Crystal; System; Method; Remark; Result
Ru (0001), bare; "RuO4 adsorbed on a full inhibitor layer of (dimethylamino)dimethyl(octyl)silane (bound by SiMe2(nOct)(NMe2) → SiC12H28N* + ½ H2; 1.9 per nm²), less one molecule per cell,, in-plane cell area 1.57 nm², pressure of the gas 10 Pa"; transition-state theory on rev-vdW-DF2//r²SCAN+rVV10; "not checked against measurements; the reference layer relaxed to a lower form; with estimated vibrations"; log10 of the equilibrium site occupancy (fraction of sites) by the intact molecule at 250 °C, neglecting reactions 0.0
bare Cu(111); "(tert-butylimido)tris(dimethylamido)tantalum adsorbed on a full inhibitor layer of butanethiol (bound by BuSH → C4H9S* + ½ H2; 6.1 per nm²), less one molecule per cell,, 1.48 nm² cell, gas at 10 Pa"; transition-state theory on optB88-vdW//r²SCAN+rVV10; "not checked against measurements; with estimated vibrations"; log10 of the equilibrium site occupancy (fraction of sites) by the intact molecule at 250 °C, neglecting reactions -7.8
a-SiO2 with a surface OH coverage of 4.1 per nm²; "tetrakis(dimethylamido)molybdenum adsorbed on a full inhibitor layer of bis(dimethylamino)dimethylsilane (bound by SiMe2(NMe2)2 + H* → SiC4H12N* + C2H7N; 2.1 per nm²), less one molecule per cell,, in-plane cell area 1.45 nm², pressure of the gas 10 Pa"; transition-state theory on rev-vdW-DF2//r²SCAN+rVV10; "not checked against measurements; one patch of a glass that a learned potential made; the reference layer relaxed to a lower form; the slab has a lower form; with estimated vibrations"; log10 of the equilibrium site occupancy (fraction of sites) by the intact molecule at 250 °C, neglecting reactions -9.3
amorphous HfO2 with 6.7 OH per nm²; "trimethylindium adsorbed on a full inhibitor layer of (dimethylamino)trimethylsilane (bound by SiMe3(NMe2) + H* → SiC3H9* + C2H7N; 2.5 per nm²), less one molecule per cell,, 1.19 nm² cell, gas at 10 Pa"; transition-state theory on ωB97M-V//r²SCAN+rVV10; "not checked against measurements; one patch of a glass that a learned potential made; with estimated vibrations"; log10 of the equilibrium site occupancy (fraction of sites) by the intact molecule at 250 °C, neglecting reactions -3.1
pristine (100) surface of TiN; "H2O adsorbed on a full inhibitor layer of trimethoxy(propyl)silane (bound by Si(nPr)(OMe)3 → SiC5H13O2* + CH3O*; 1.7 per nm²), in-plane cell area 1.78 nm², pressure of the gas 10 Pa"; transition-state theory on optB88-vdW//r²SCAN+rVV10; r2SCAN+rVV10 missed its lab check on layers' densities and losses; log10 of the equilibrium site occupancy (fraction of sites) by the intact molecule at 250 °C, neglecting reactions -7.5
W (110), bare; "dimethylbis(methylcyclopentadienyl)hafnium adsorbed on a full inhibitor layer of aniline (bound by aniline → C6H6N* + ½ H2; 2.7 per nm²), less one molecule per cell,, in-plane cell area 1.48 nm², pressure of the gas 10 Pa"; transition-state theory on optB88-vdW//r²SCAN+rVV10; "not checked against measurements; with estimated vibrations"; log10 of the equilibrium site occupancy (fraction of sites) by the intact molecule at 250 °C, neglecting reactions -3.1
a-Al2O3 with a surface OH coverage of 7.2 per nm²; "MoCl5 adsorbed on a full inhibitor layer of phenylphosphonic acid (bound by PhPO3H2 + OH* → PC6H6O3* + H2O; 3.6 per nm²), less one molecule per cell,, in-plane cell area 1.11 nm², pressure of the gas 10 Pa"; transition-state theory on r²SCAN+rVV10; "not checked against measurements; one patch of a glass that a learned potential made; the reference layer relaxed to a lower form; the slab has a lower form; with estimated vibrations"; log10 of the equilibrium site occupancy (fraction of sites) by the intact molecule at 400 °C, neglecting reactions -6.7
Si(100)-(2×1), with one H on each dimer atom, carrying the product of MoOCl4 → MoOCl3* + Cl* (opening one of the surface's Si-Si bonds); H2 adsorbed, in-plane cell area 1.18 nm², pressure of the gas 10 Pa; transition-state theory on rev-vdW-DF2//r²SCAN+rVV10; "not checked against measurements; the precursor's own reaction is doubtful"; log10 of the equilibrium site occupancy (fraction of sites) by the intact molecule at 250 °C, neglecting reactions -7.8
amorphous Si3N4 with 4.3 NH2 and 4.3 NH per nm²; "MoO2Cl2 adsorbed on a full inhibitor layer of octylphosphonic acid (bound by OctPO3H2 + NH2* → PC8H18O3* + NH3; 4.3 per nm²), 1.16 nm² cell, gas at 10 Pa"; transition-state theory on r²SCAN+rVV10; "not checked against measurements; one patch of a glass that a learned potential made; the slab has a lower form; with estimated vibrations"; log10 of the equilibrium site occupancy (fraction of sites) by the intact molecule at 400 °C, neglecting reactions -10.5
bare Mo(110); "H2 adsorbed on a full inhibitor layer of N,N-dimethylaniline (bound by PhNMe2 → C8H10N* + ½ H2; 2.0 per nm²), 1.54 nm² cell, gas at 10 Pa"; transition-state theory on rev-vdW-DF2//r²SCAN+rVV10; r2SCAN+rVV10 missed its lab check on layers' densities and losses; log10 of the equilibrium site occupancy (fraction of sites) by the intact molecule at 250 °C, neglecting reactions -7.2